Calculated properties

amorphous SiO2 with 4.1 OH per nm², band of the C-H stretch of CH bonded to two C and Hf (5 modes per cell) at the reacting site before the step O-H* + O-Hf(C5H5)(NMe2)2* → (O)2Hf(C5H5)(NMe2)* + HNMe2 (earlier: HfCp(NMe2)3 binds at O-H and loses NMe2 as HNMe2), 1.5 nm² cell / rev-vdW-DF2 (remark: one small patch, and a learned potential made the glass) / mean bond distance of the stretching bonds: 1.089 angstrom
hydroxylated monoclinic HfO2(-111), with 2.3 terminal OH and 2.3 bridging OH per nm², Cl atom (in ClOS; bonded to S, and to Hf of the surface) of reacted SOCl2 (split into ClOS (on Hf and O) and Cl (on Hf)), coverage 0.76 per nm² / r2SCAN on r2SCAN+rVV10 geometries (remark: other products may be lower) / Bader charge on Cl in the ground state: -0.44 e / QTAIM charge of Cl in the presence of the core hole, including the hole's charge: 0.10 e / Bader electron gain ΔN of the adsorbate in response to core ionization (overestimates the transferred charge): 0.27
pristine Ru(0001), reaction C7H5O* + H2O → benzaldehyde + OH* at a full inhibitor layer of benzaldehyde (bound by benzaldehyde → C7H5O* + ½ H2; 2.5 per nm²), supercell area of 1.57 nm² / optB88-vdW//r2SCAN+rVV10 (remark: r2SCAN+rVV10 missed its lab check on layers' densities and losses) / transition-state level, with the zero of energy at the separated reactants: 0.62 eV / reaction energy from the separated reactants to the adsorbed products: -1.04 eV / reaction energy between isolated reactants and isolated products: 2.04 eV / energy cost of desorbing the volatile by-product: 3.08 eV
amorphous ternary oxide containing indium and zinc in a mole ratio of 1 to 5, O atom (neighbours Zn at 1.90 Å (which has 4 O), Zn at 2.00 Å (4 O), Zn at 2.00 Å (3 O), In at 2.37 Å (6 O); 3.14 Å from the defect) at interstitial H (charge -1; as H on metal; nearest metals Zn at 1.7 Å, Zn at 1.9 Å, Zn at 2.3 Å, Zn at 2.6 Å and Zn at 3.1 Å) / HSE06 ΔSCF on r2SCAN geometries (remark: not checked against measurements; a learned potential made the glass; usually not the lowest form at this charge; without the cell's charged background, about 0.2 eV higher per unit of positive charge) / O 1s binding energy relative to the average for oxygen in the defect-free film: 0.13 eV
isolated slab with 5 metal-atom layers built from bulk ferroelectric Pca21 ZrO₂ in the (111) orientation, polar axis [001], HF-covered surfaces (4 HF/46 Å² each) / PBEsol on r2SCAN+rVV10 geometries (remark: not checked against measurements) / polymorph energy of the bulk from which the slab was cut, measured from the monoclinic (P21/c) bulk: 52.3 meV per cation
β-Si₃N₄(0001) surface terminated with 6.0 OH nm⁻² and 6.0 NH nm⁻², reaction MoF6 → MoF5* + F* (opening one of the surface's Si-N bonds), supercell area of 1.50 nm² / r2SCAN+rVV10 (remark: this method missed its lab check on barriers; a lower path may exist; includes a surface proton's move; other bonds change too; the slab has a lower form) / activation barrier from the adsorbed state: 2.85 eV
pristine amorphous Al₂O₃, aniline adsorbed, supercell area of 1.11 nm² / r2SCAN+rVV10 (remark: one patch of a glass that a learned potential made) / change in the cell's dipole moment on adsorption (positive if its positive end points outward): 0.77 e Å / zero-point correction to the adsorption energy, ΔE_ZPE: 0.09 eV / adsorption entropy from harmonic vibrational frequencies at 250 °C and 1 bar: -189 J/(mol K)
gas-phase reaction Zr(NMe2)4 → ZrH(NMe2)3 + MeN=CH2 / ωB97M-V//PBE0-D3(BJ) (remark: not checked against measurements; the saddle lies below the separated products) / enthalpy of activation, ΔH‡, at T = 298 K for one step: 165.4 kJ mol⁻¹ / one-step free-energy barrier, ΔG‡, at T = 298 K and p = 1 bar: 169 kJ mol⁻¹ / one-step free-energy barrier, ΔG‡, at T = 500 K and p = 1 bar: 170 kJ mol⁻¹ / one-step free-energy barrier, ΔG‡, at T = 700 K and p = 1 bar: 170 kJ mol⁻¹